Calculated properties

Crystal & Symmetry & Case & Functional & Remark & Quadrupole coupling eQVzz/h of ¹⁷O [MHz] & Net spin on the atom (in its Voronoi cell) [electrons] \\
\hline
ZrSiO4 & I41/amd & vacancy of Zr, charge -1, spin 1/2, about C1 symmetry, nucleus: O with 1 Si at 1.61 Å and 2 Zr at 2.14 to 2.29 Å, 2.75 Å from the atom with the most spin & r²SCAN on HSE06 geometries & this charge is never the stable one; the state is in doubt & -2.51 & 0.029 \\
alpha-Al$_{2}$O$_{3}$ & - & substitutional palladium on the aluminum site, charge 0, spin 1/2, about C1 symmetry, nucleus: O with 3 Al at 1.82 to 1.96 Å and 1 Pd at 2.14 Å, 2.14 Å from the atom with the most spin & r²SCAN on HSE06 geometries & - & 2.15 & 0.149 \\
monoclinic ZrO$_{2}$ & P2$_{1}$/c & substitutional manganese on the zirconium site, charge +1, spin 2, about C1 symmetry, nucleus: O with 3 Zr at 2.05 to 2.19 Å, 4.1 Å from the atom with the most spin & r²SCAN on HSE06 geometries & - & 0.90 & 0.044 \\
cubic Y$_{2}$O$_{3}$ & Ia-3 & pair made of substitutional hafnium on the yttrium site and an yttrium vacancy defect, charge -1, spin 1/2, on the Y site with 6 O at a mean 2.28 Å and the Y site with 6 O at a mean 2.28 Å, about C1 symmetry, nucleus: O with 4 Y at 2.27 to 2.37 Å, 2.76 Å from the atom with the most spin & r²SCAN on HSE06 geometries & this charge is never the stable one & -0.81 & 0.064 \\